DFT results

Ce-doped tetragonal ZrO2 (P42/nmc) with 6.25% of the cation sites substituted, epitaxially strained to the (111) plane of the polar phase at -3% biaxial strain, in its own lowest-energy orientation, single Zr30Ce2O64 SQS by r²SCAN (remark: the same calculation in r2SCAN+rVV10 missed its lab check; the tetragonal cell is distorted, and is tetragonal only on average) => mean static permittivity (at fixed strain) 26.1, static permittivity normal to the film (at fixed strain, with its fourfold axis at about 55° to the film's normal) 19.2, lowest principal static permittivity (at fixed strain) 16.2, middle principal static permittivity (at fixed strain) 22.6, highest principal static permittivity (at fixed strain) 39.6
a free-standing (011) film of 8 cation layers cut from polar orthorhombic (Pca21) HfO2, polar axis c, with 1 × (3 O replaced by 2 N) on each face per 37 Å² cell by r2SCAN+rVV10 (remark: not checked against measurements) => effective coordination number in cation layer 7 (counted from the polarization's positive face) 6.3, effective coordination number in cation layer 8 (counted from the polarization's positive face) 4.8